| Formula | Symmetry | Case | Theory | ²⁷Al CQ [MHz] | net unpaired spin inside the atomic Voronoi polyhedron [electrons] |
|---|---|---|---|---|---|
| alpha-Al2O3 | R-3c | interstitial O, charge +1, spin 1/2, about C1 symmetry, nucleus: Al with 6 O at 1.75 to 1.94 Å, 1.76 Å from the atom with the most spin | PBEsol on HSE06 geometries | -12.9 | -0.003 |
| wurtzite AlN | P63mc | vacancy of Al next to a vacancy of N, charge -1, spin 1/2, about Cs symmetry, nucleus: Al with 4 N at 1.87 to 1.93 Å, 5.05 Å from the atom with the most spin, mean of 2 alike | PBEsol on HSE06 geometries | 5.06 | 0.004 |